compound & space group & case & functional & remark & result \\
\hline
beta-silicon nitride & P6_3/m, hexagonal & C_Si–Ge_Si center, charge +1, spin 1/2, about C1 symmetry, nucleus: Si with 4 N at 1.73 Å, 1.73 Å from the atom with the most spin & DD-PBE0 on HSE06 geometries & the isotropic part lacks core polarization & isotropic hyperfine constant a(²⁹Si) 31.7 MHz; ²⁹Si anisotropic hyperfine parameter b (with A∥ = a + 2b) 0.55 MHz \\
amorphous 3:1:2 indium-gallium-zinc oxide & - & O atom (bonded to 2 In and 1 Zn; to 2 In and 2 Zn without the defect; 2.79 Å from the defect) at an O vacancy with one H 4.0 Å away (charge -1; as H on metal; the missing O was bonded to 2 In and 2 Zn; the metals nearest to the vacant site are In at 1.3 Å, In at 1.7 Å, In at 2.8 Å, Zn at 3.8 Å and Ga at 3.8 Å) & HSE06 on r²SCAN geometries & such values missed their lab check; a learned potential made the glass; metals trap two of the electrons, and in HSE06 such forms are almost never as stable as charge +1 & oxygen-17 quadrupolar coupling C_Q 5.50 MHz \\
amorphous Ga-Zn oxide (Ga:Zn = 5:1) & - & O atom (bonded to 3 Ga at 1.86 to 1.99 Å), defect-free, quenched sample 6 & r²SCAN with semicore states & such values missed their lab check; a learned potential made the glass & oxygen-17 quadrupolar coupling C_Q 6.19 MHz \\
CH3CH2I* → CH2CH2I* + H* on Ru(0001) precovered with 5.9 Cl/nm² & - & in-plane cell area 1.02 nm² & rev-vdW-DF2 & not checked against measurements & reaction energy for separately adsorbed reactants and products 0.53 eV \\
4H-silicon carbide & P6_3mc, hexagonal & S_Si center, 4H polytype, charge -1, spin 1/2, on the quasi-cubic site of Si, about Cs symmetry, nucleus: Si with 4 C at 1.88 to 1.89 Å, 3.47 Å from the atom with the most spin, mean of 2 alike & r²SCAN on HSE06 geometries & rough, as it's sensitive to the k-mesh; the isotropic part lacks core polarization & isotropic hyperfine constant a(²⁹Si) -11.9 MHz; ²⁹Si anisotropic hyperfine parameter b (with A∥ = a + 2b) -0.20 MHz \\
amorphous 2:1:3 indium-gallium-zinc oxide & - & O atom (bonded to 1 In, 1 Ga and 2 Zn; 2.77 Å from the defect) at interstitial H (charge -1; as H on metal; nearest metals In at 1.9 Å, In at 2.5 Å, In at 2.5 Å, Zn at 2.5 Å and Ga at 2.7 Å) & DFT-r2SCAN & such values missed their lab check; a learned potential made the glass; usually not the lowest form at this charge & oxygen-17 quadrupolar coupling C_Q 3.32 MHz; asymmetry parameter η of the electric field gradient tensor 0.34 \\
WF6/AlN(10-10)-(OH,H) with one OH on every top Al and one H on every top N & - & adsorbed as the whole molecule, 1.08 per square nanometre & r²SCAN+rVV10 & partly dissociated, with a bond stretched by over 18%; the surface is metastable, as it has a lower form; at best metastable, as a reacted form is lower in r2SCAN+rVV10; a bond of the surface opens & adsorption-induced deformation energy of the surface 3.96 eV; energy cost of distorting the adsorbate from its free geometry to its adsorbed geometry 3.92 eV; ΔE_int of the deformed adsorbate and slab -9.25 eV; nonlocal vdW term of the adsorption energy -0.43 eV \\
zirconium nitride (ZrN) & Fm-3m, cubic & Cr_i center & DFT-r2SCAN & not checked against measurements & heat of solution of Cr from bulk chromium 7.78 eV \\
Si(100)-(2×1) with one NH2 and one H coadsorbed on each dimer in a non-alternating arrangement along the row & - & O atom (bonded to 2 Si of the surface) of reacted N2O (split into N2 (with no bond to the surface) and O (on Si)), areal coverage of 0.85 per square nanometer & HSE06 ΔSCF on r²SCAN+rVV10 geometries & other products may be lower & O 1s binding energy (referenced to the vacuum level of the adsorbate-free surface, calibrated to one measured line) 535.34 eV \\
Ir(111) with no preadsorbed species & - & band of the antisymmetric N-C stretch of CH3 bonded to N (mixed with the rock of CH3 bonded to N; the 3rd highest in wavenumber of 3 such; 3 modes per cell) at the reacting site after the step Ti(NMe2)4 → Ti(NMe2)3* + NMe2*, in-plane cell area of 1.0 nm² & rev-vdW-DF2 & such values missed their lab check in r2SCAN+rVV10; the product may have lower forms & intensity-weighted mean harmonic frequency 996 cm^-1 \\
beryllium- and tin-codoped wurtzite AlN, with 16.7% and 16.7% of cation sites occupied, respectively & - & zero external stress, single Al32Be8Sn8N48 SQS cell, lowest-lying free (unconstrained) switching path found, 48-f.u. cell & HSE06 on r²SCAN+rVV10 geometries & not checked against measurements & polarisation switching barrier 71.6 meV per formula unit \\
first transition state in the aqueous cleavage of the Si-Si bond of SiH2F-SiH3 (a cluster model of silicon) by HF with H3O⁺ & - & 3 further explicit waters, etchant at 1 mol/L, its parts already together, associative path; at this point: Si-F forms and H transfer & ωB97M-V/SMD//B3LYP-D4 & - & Wiberg bond index of the Si–Si bond to the leaving group 0.97; IAO net charge q(Si) of the central atom 0.90 e; q_IAO(leaving Si) 0.35 e; bond order (Wiberg) of the nascent Si–F bond 0.22 \\
NiSi & Pnma & Pt-O pair (Pt on Ni's site and O off-centre on a vacant Ni site), MnP type structure, 96-site supercell, 3.63 Å apart, on lattice sites 2.69 Å apart, sharing no host neighbours, O beside 3 Si & DFT-r2SCAN & - & relaxation volume difference ΔΩ_rel (pair minus sum of isolated defects) -0.3 Å^3; largest displacement among the host lattice atoms 0.31 Å; net Bader charge of platinum -1.63 e; shortest platinum-silicon distance 2.37 Å; offset Δr(Pt) from the lattice site 0.04 Å; net Bader charge of oxygen -1.73 e \\
reaction SiH3Cl* → SiH2Cl* + H* on Ru/Si-terminated CsCl-type RuSi(110) precovered with 14.4 Si per nm² & - & in-plane cell area 0.97 nm² & optB88-vdW//rev-vdW-DF2 & the same calculation in rev-vdW-DF2 missed its lab check on clean surfaces' barriers; the surface itself rearranges & Ea of the reverse step, with the products adsorbed apart as the reference 1.35 eV \\
the aqueous equilibrium [Cr(C3H3O4)(H2O)4]²⁺ ⇌ [Cr(C3H2O4)(H2O)4]⁺ + H⁺ & - & ligand, in any protonation state: malonate & r²SCAN-D4/SMD//B3LYP-D4 with 12 explicit outer waters & the same calculation in ωB97M-V/SMD missed its lab check; the method's mean absolute error on like measurements is 2.6 log units & dissociation constant (pKa, 25 °C) -2.6 \\
α-cristobalite SiO2(101) slab with 4.9 single Si–OH groups per square nanometer of surface & - & reaction Y-O-H* + AlMe3 → Y-O-AlMe2* + CH4 (next cycle's ligand exchange; following O-H* + YCp3 → O-Y(C5H5)2* + CpH and then O-Y(C5H5)2* + H2O → O-Y(C5H5)(OH)* + CpH and then O-Y(C5H5)(OH)* + H2O → O-Y(OH)2* + CpH; the grafted Y is bonded to three O and one OH of the surface), in-plane supercell area of 1.63 nm² & transition-state theory on RPBE//r²SCAN+rVV10 & r2SCAN+rVV10 missed its lab check on barriers; a surface group had already gained or lost an atom, unlike in the equation; the starting fragment isn't quite the equation's & decadic logarithm of the unimolecular rate constant (s⁻¹) for reaction of the adsorbed complex at 100 °C 0.9; decadic logarithm of the unimolecular rate constant (s⁻¹) for reaction of the adsorbed complex at 200 °C 3.5; decadic logarithm of the unimolecular rate constant (s⁻¹) for reaction of the adsorbed complex at 300 °C 5.2; decadic logarithm of the unimolecular rate constant (s⁻¹) for reaction of the adsorbed complex at 400 °C 6.3 \\
the reaction HfH(cyclo[CCHCHCHCH])(NH)Cl* → HfH(cyclo[CCHCHCHCH])(NH)* + Cl* on Hf/N-terminated HfN(100) & - & - & RPBE//rev-vdW-DF2 & - & activation energy from the adsorbed reactant 0.06 eV \\
dissociation of adsorbed SiHCl3 into adsorbed SiCl3 and H on PF3-precovered Co/Si-terminated CoSi(100) (4.3 PF3/nm²) & - & in-plane cell area 1.17 nm² & r²SCAN+rVV10//rev-vdW-DF2 & the same calculation in rev-vdW-DF2 missed its lab check on clean surfaces' barriers; the slab's lower magnetic state isn't used; the top lies below the separated reactants or products & apparent activation energy relative to the gas-phase reactant -0.81 eV \\
amorphous 2:1:1 indium-gallium-zinc oxide & - & Ga atom (neighbours O at 1.86, 1.87, 1.95, 1.95 and 1.97 Å; nearest metal In at 2.95 Å; 5.31 Å from the defect) at an O vacancy with one H 2.4 Å away (charge 0; as H on metal; the missing O was bonded to 1 In and 2 Ga; the metals nearest to the vacant site are In at 1.8 Å, In at 2.4 Å, Ga at 2.6 Å, Zn at 3.0 Å and Ga at 3.5 Å) & HSE06 on r²SCAN geometries & not checked against measurements; a learned potential made the glass; this method's Ga and In couplings were 30 to 70% too small in two measured radicals; the isotropic part lacks core polarization; this form is never the stable one in HSE06 & isotropic component of the ⁶⁹Ga hyperfine coupling tensor 25.5 MHz; ⁶⁹Ga hyperfine tensor principal component with the smallest absolute value 24.1 MHz; principal value of A(⁶⁹Ga) with the second-largest magnitude 24.4 MHz; ⁶⁹Ga hyperfine principal value (largest in magnitude) 28.1 MHz \\
HfSiO4 & I41/amd & Ti on Hf's site, charge +1, spin 1/2, about C1 symmetry, nucleus: O with 1 Si at 1.61 Å, 1 Hf at 2.21 Å and 1 Ti at 2.23 Å, 2.5 Å from the atom with the most spin & PBEsol on HSE06 geometries & - & ¹⁷O isotropic hyperfine coupling constant -3.33 MHz; anisotropic ¹⁷O hyperfine coupling constant b (A∥ = a + 2b) -8.46 MHz; ¹⁷O NQCC 3.89 MHz; Voronoi spin population of the atom 0.052 electrons \\
aqueous H2O2/NH3 oxidation of the corner SiF-Si bond on an H-terminated Si10 cage representing Si(111) & - & nonconcerted oxidation, 3 additional explicit H₂O, 1 M preformed etchant complex & ωB97M-V/SMD//B3LYP-D4 & this method missed its lab check; the change with temperature is unreliable & effective activation Gibbs energy at 80 °C (maximum rise above the lowest preceding minimum, reactants included) 51.2 kJ mol⁻¹; log₁₀(k_TST/s⁻¹) per bond (80 °C, [preassociated etchant] = 1 M) 5.3 \\
m-ZrO2(-111) (clean) & - & reaction SiCl3* → SiCl2* + Cl* (further dissociation; following Si2Cl6 → SiCl3* + SiCl3*; the grafted Si is bonded to one O of the surface; SiCl3 = trichlorosilyl), A = 1.33 nm² per surface cell & rev-vdW-DF2//r²SCAN+rVV10 & not checked against measurements; the saddle covers only part of the step & reaction barrier 0.76 eV; barrier for the reverse reaction 0.83 eV \\
O at an interstitial site of the asymmetric (1 -5 5)/(-7 -1 1) grain boundary (Σ17, 61.9°) in fluorite CoSi2 & - & site ranked 41 of 77 by stability with a machine-learned interatomic potential (1 = most stable), 0.99 solute atoms/nm² & DFT-PBEsol & not checked against measurements; may depend on the cell's size & solute segregation energy with respect to its preferred site in bulk CoSi2 (negative = favourable) 0.25 eV \\
reaction Cu(hfac)2* + H* → Cu(hfac)* + Hhfac* on Al-terminated θ-CuAl2(001) precovered with 10.9 H per nm² & - & 1.83 nm² cell, Hhfac: hexafluoroacetylacetone (enol), hfac: hexafluoroacetylacetonate & rev-vdW-DF2 & this method missed its lab check on clean surfaces' barriers; the surface itself rearranges; the layer rearranges into a higher form than its reference, and a lower one may exist; it may split as it lands; only an estimate, as no saddle converged & activation barrier with respect to the separately adsorbed reactants 0.89 eV \\
cerium-doped rutile GeO2 (P42/mnm), 4.17% Ge-site substitution, 1.5×10²¹ cm⁻³ & - & neutral dopant array, unrelaxed cell (undoped r2SCAN lattice), site symmetry mmm, SOC off & TASK on r²SCAN geometries & not checked against measurements; another form is close in energy, and other methods may prefer it & electron–dopant coupling strength (RMS matrix element × cell volume, Δk = 0.73 Å⁻¹, 1.54 eV from the CB edge) 10 eV Å³ \\
argutite (germanium dioxide) & - & Au_Ge center & DD-RSH-CAM & this charge state isn't settled & dNN(Au–O) at q = +1 1.94 Å; displacement of Au from the lattice site in charge state +1 0.00 Å; dNN(Au–O) at q = 0 1.95 Å; displacement of Au from the lattice site in charge state 0 0.00 Å; dNN(Au–O) at q = -1 2.07 Å; displacement of Au from the lattice site in charge state -1 0.00 Å \\
niobium disilicide (NbSi2) & P6_222, hexagonal & freestanding nanowire (growth direction [0001], diameter 0.48 nm), wire stoichiometry Nb3Si5, 8 atoms in the 1D unit cell, temperature 300 K, axial current flow & PBEsol on rescaled r²SCAN geometries & not checked against measurements; partly reconstructed from the ideal cut; very sensitive to the Fermi level & Sharvin conductance 1.02 G₀; area-specific ballistic conductance G_bal/A 0.450 ×10¹⁵ S/m²; specific ballistic conductance (G/A) divided by its bulk value 1.28; σ/σ_bulk in the constant relaxation time approximation with τ = τ_bulk 0.787 \\
hydrogenated amorphous silicon carbide (SiC:H) with 42% H (modelled as Si40C44H60) & - & reaction Si-CH3 + CH3OH → Si-OCH3 + CH4 of one molecule with one Si-CH3 bond, at one 1.88 Å bond picked as typical, with the attacked Si bonded to 4 C, and the leaving C to 3 H and 1 Si at angles of 106°, 108° and 120° to the bond & rev-vdW-DF2 on r²SCAN+rVV10 geometries & barely checked against measurements; the glass is a bond-switching model; probably about 0.2 eV too low, to judge by coupled cluster on molecules & energy of the activated complex relative to the free gas and the bare glass 2.31 eV; reaction barrier measured from the molecule's most stable state beside the bond 1.78 eV \\
germanium-I & - & P_Ge–V_Ge center, at the measured lattice, charge 0, spin 1/2, about Cs symmetry, nucleus: Ge with 4 Ge at 2.44 to 2.47 Å, 4.18 Å from the atom with the most spin, mean of 2 alike & DD-PBE0 on HSE06 geometries & probably depends on the cell's size; sensitive to the k-mesh; rough, as it's sensitive to the k-mesh; the isotropic part lacks core polarization & a_iso(⁷³Ge) -6.07 MHz; uniaxial part (A∥ − A_iso)/2 of the Ge-73 hyperfine tensor -2.20 MHz \\
IGZO (InGaZnO4) & P2/m, monoclinic & Li_Zn–Sn_In center, cation-ordered model, 6-fold O-coordinated In site, mean neighbour distance 2.19 Å, spin moment 2 μB at charge +2 and 1 μB at charge +1 & HISS & the pair isn't bound at some charges; from an extrapolated curve; such values missed their lab check & reorganisation energy λ for q = +2, starting at the q = +1 equilibrium geometry 1.19 eV; SHR in charge state +2, from the geometry of charge state +1 34 \\
carbon-doped oxide (SiCOH) with one CH3 for every three Si (amorphous Si30C10O55H30 model) & - & reaction Si-O + HBr → Si-Br + H-O of one molecule with one Si-O bond, one site selected for low final-state energy, d(Si–O) = 1.63 Å, ∠Si–O–Si = 151°, attacked Si with 3 O and 1 C neighbors, leaving O with 2 Si & r²SCAN+rVV10 & this method missed its lab check on reaction energies; the glass is a bond-switching model & energy of the product minus that of the free molecule plus the empty glass -0.34 eV \\
exchange reaction SiHCl(CH3)2(g) + AlH3(g) → SiH2ClCH3(g) + AlH2(CH3)(g) & - & - & transition-state theory with Eckart tunneling on PBE0-D3(BJ)//ωB97X-D3(BJ) & not checked against measurements & log10 rate constant (cm3 molecule-1 s-1, 100 °C, high-P limit) -23.7; log10 rate constant (cm3 molecule-1 s-1, 200 °C, high-P limit) -21.7; log10 rate constant (cm3 molecule-1 s-1, 300 °C, high-P limit) -20.4; log10 rate constant (cm3 molecule-1 s-1, 400 °C, high-P limit) -19.4 \\